Computed values

| Compound | Theory | Remark | Result |
|---|---|---|---|
| Ag diffusion within the Σ5 symmetric tilt grain boundary with (210) boundary plane and [001] tilt axis in fcc Ir | r²SCAN | this method missed its lab check | diffusion activation energy along [001], including any defect formation 3.14 eV; diffusion activation energy along [1-20], including any defect formation 3.48 eV; minimum activation energy over directions, referenced to bulk diffusion -0.90 eV; activation energy in the easiest direction minus the bulk value, plus the segregation energy -1.93 eV |
| C diffusion along the Σ13 (431)[-111] symmetric tilt grain boundary in fcc Cu | PBEsol | the same calculation in r2SCAN missed its lab check | diffusion activation energy along [-111], including any defect formation 0.91 eV; diffusion activation energy along [2-57], including any defect formation 1.18 eV; minimum activation energy over directions, referenced to bulk diffusion -0.29 eV; activation energy in the easiest direction minus the bulk value, plus the segregation energy -1.19 eV |
| Ru diffusion within the Σ5 symmetric tilt grain boundary with (310) boundary plane and [001] tilt axis in fcc Rh | r²SCAN | this method missed its lab check; may depend on the cell's width | diffusion activation energy along [1-30], including any defect formation 1.65 eV |
| Cl transport along the (10-12)/[1-210] symmetric tilt grain boundary in hexagonal close-packed Ru | PBEsol | the same calculation in r2SCAN missed its lab check | diffusion activation energy along [1-210], including any defect formation 2.11 eV; diffusion activation energy along [10-1-1], including any defect formation 3.64 eV; minimum activation energy over directions, referenced to bulk diffusion -1.96 eV; activation energy in the easiest direction minus the bulk value, plus the segregation energy -3.05 eV |